{"formula": "Mg2ZrCu9", "sg": "R-3m", "xc": "DFT (r2SCAN)", "orbital-resolved DOS at EF for Zr 4d (eV⁻¹ per Zr atom)": 1.89, "orbital-resolved DOS at EF for Cu 3d (eV⁻¹ per Cu atom)": 0.14}
{"formula": "orthorhombic La4AgSiN", "sg": "Cmcm, #63", "xc": "DFT (r2SCAN)", "calculated VBM–CBM gap [eV]": 0.00}
{"formula": "triclinic (C6H8N2)(C6I2F4)", "sg": "P-1, #2", "xc": "r2SCAN+rVV10", "energy above hull (E_hull) [meV/atom]": 361, "cohesive energy [eV atom⁻¹]": 4.80, "D_calc [g/cm3]": 2.49, "formation energy with SOC [eV atom⁻¹]": -0.254}
{"formula": "rhombohedral ScP2Se6", "sg": "R3, #146", "xc": "r2SCAN+rVV10", "DOS at EF [per eV per atom]": 0.64}
{"formula": "orthorhombic Ti-V-W compound TiV3W4", "sg": "Pmmm, #47", "xc": "DFT (r2SCAN)", "mean atoms-in-molecules (AIM) basin volume for Ti [Å3]": 9.5, "mean atoms-in-molecules (AIM) basin volume for V [Å3]": 10.3, "mean atoms-in-molecules (AIM) basin volume for W [Å3]": 19.4}
{"formula": "triclinic C16H14N2S3", "sg": "P-1, #2", "xc": "r2SCAN with spin–orbit coupling", "r²SCAN energy gap with spin-orbit interaction [eV]": 3.52}
{"formula": "cubic Fr2KLuCl6 (francium potassium lutetium chloride)", "sg": "Fm-3m, #225", "xc": "r2SCAN+rVV10", "highest ν_NQR(Cl) [MHz]": 3.09}
{"formula": "orthorhombic Ca5Ag2Si2 (calcium silver silicide)", "sg": "Cmce, #64", "xc": "DFT (r2SCAN)", "reflectance dip wavelength [nm]": 560, "reflectance at the dip [%]": 38}
{"formula": "monoclinic Li2FeO3 (lithium iron oxide)", "sg": "C2/m, #12", "xc": "r2SCAN+U", "largest local spin moment inside an integration sphere [μ_B]": 3.24}
{"formula": "rhombohedral RaNi4O8 (radium nickel oxide)", "sg": "R-3m, #166", "xc": "r2SCAN+U shifted to the HSE06 gap", "ordinary index no at 589 nm (E ⊥ c)": 2.91, "RI at 589 nm (along c)": 2.28}
{"formula": "cubic Lu-Rh-Zn compound LuRhZn4", "sg": "F-43m, #216", "xc": "DFT (r2SCAN)", "formation energy per atom [eV atom⁻¹]": -0.53}
{"formula": "La6Sb3AsP2", "sg": "C2/m", "xc": "r2SCAN+rVV10", "CIE L*": 63, "CIE 1976 a* coordinate": 2, "CIE b*": -7, "colour coordinate C* (CIELAB)": 7}